Simulation summary

When the Mg-vacancy pair (Mg$_{Zn}$–V$_{Zn}$) in ZnGaInO$_{4}$ [P2/m] (ordered cation arrangement, net magnetization 1 μB (q = -1), 0 μB (q = -2)) is calculated with HISS (remark: one charge is never the lowest (negative U); such values missed their lab check), the 0 K emission peak width (FWHM) for capture of a CBM electron by the -1 charge state is 0.51 eV.